LDA on r²SCAN+rVV10 geometries run on freestanding (101)-oriented tetragonal ZrO2 (P42/nmc) thin film with a thickness of 6 cation layers, indexed on a 3.6 × 3.6 × 5.2 Å cell, bare, doped with 1 Ge for Zr per 45 Å² cell, dopants in the outermost cation layer (remark: not checked against measurements) finished: solution energy (taking up rutile GeO2 and giving off monoclinic ZrO2) = 0.298 eV per Ge, change on doping in the vacuum-level step (face near the dopants minus far face) = 0.00 eV
PBEsol on r²SCAN+rVV10 geometries run on polar o-phase (Pca21) Hf0.5Zr0.5O2 (100) film with 6 layers of metal ions and vacuum on both sides, polar axis c, Hf and Zr in alternate planes, 1×2 cell, bare, doped with 1 Ge for Hf per 51 Å² cell, dopants in the second cation layer at the face with the lower vacuum level before doping (remark: not checked against measurements) finished: solution energy (taking up rutile GeO2 and giving off monoclinic HfO2) = -0.068 eV per Ge, change on doping in the vacuum-level step (face with the higher vacuum level before doping minus face with the lower vacuum level before doping) = -0.05 eV